First-principles data

r²SCAN-D4//ωB97X-D3(BJ) run on gas-phase ion-pair formation e⁻ + HfCp2Me2 → HfCp2Me⁺ + CH3⁻ + e⁻ (remark: not checked against measurements) finished: thermochemical threshold energy at 0 K = 8.50 eV
r²SCAN-D4//ωB97X-D3(BJ) run on gas-phase dissociative ionization e⁻ + Ti(OtBu)3 → Ti(OtBu)2⁺ + OtBu + 2 e⁻ (remark: not checked against measurements) finished: thermochemical threshold energy at 0 K = 10.68 eV
B2GP-PLYP-D3(BJ)//ωB97X-D3(BJ) run on dissociative electron attachment to gas-phase MoOF4 yielding MoOF3⁻ + F (remark: not checked against measurements) finished: thermochemical threshold energy at 0 K = 2.25 eV
ωB97M-V//ωB97X-D3(BJ) run on gas-phase dissociative ionization e⁻ + Hthd → (CH3)3CC(OH)CHCO⁺ + tBu + 2 e⁻, parent molecule: 2,2,6,6-tetramethyl-3,5-heptanedione (enol) finished: thermochemical threshold energy at 0 K = 9.54 eV